Q: What does PET-OMat-S (machine-learned potential) give for trigonal GaSc2In3N6 (space group P3m1)?
A: The incompressibility is 175 GPa.

Q: What does DFT-PBEsol give for orthorhombic Cu2ZnZrS2Te2 (space group Fmm2) (at 4 GPa)?
A: The lowest zone-centre optic mode frequency (negative when imaginary) is 56.33 cm⁻¹.